Computed values

crystal, space group, case, functional, remark, result
Ca2YPt9, C2/m, "Hf substituting for Ca, 1 in 6", PBEsol, -, substitutional energy 0.5 eV
LaAg5, F-43m, "neutral La vacancy, 24-atom cell, La-rich", r2SCAN, -, E_form 3.1 eV
Pt5NiAs, Pmmm, "P substituting for As, 1 in 4", HSE06, "doubtful: the run may have ended in a false, metastable or unconverged electronic or spin state", average DOS within approximately ±0.4 eV of the Fermi level 0.327 states/eV per atom; largest on-site spin moment 1.630 Bohr magnetons
Hf6TiC5N2, Cm, "neutral N vacancy (next to 3 Hf and 3 Ti), 42-atom cell", r²SCAN+rVV10, "doubtful: the average over energy may be far from the value at the Fermi level itself, and can even change the other way", average DOS within approximately ±0.4 eV of the Fermi level 0.164 states/eV per atom